Calculated properties

compound	symmetry	system	theory	remark	formation energy E_f [eV]
monoclinic MgCu₉In₂	C2/m, #12	point defect Bᵢ⁰, 36 atoms per supercell, pure elements as reference	PBEsol	doubtful: it relaxed to a cell whose proportions differ from the given one's by over 8%	1.43